DFT results

Task: estimate the r2SCAN result for fcc Cu(100) with a H coverage of 7.8 atoms/nm², randomly deposited and annealed (ensemble average over 2 supercells, each 102 Å² in surface area) (remark: not checked against measurements; the samples are probably one ordered structure).
Answer: share of surface-reflected electrons that conserve k∥ 0.34 and electron interband reflection coefficient 0.00

Task: estimate the r2SCAN result for fcc Ir(111) with a N coverage of 7.8 atoms/nm², randomly deposited and annealed (ensemble average over 2 supercells, each 102 Å² in surface area) (remark: not checked against measurements).
Answer: share of surface-reflected electrons that conserve k∥ 0.30 and electron interband reflection coefficient 0.54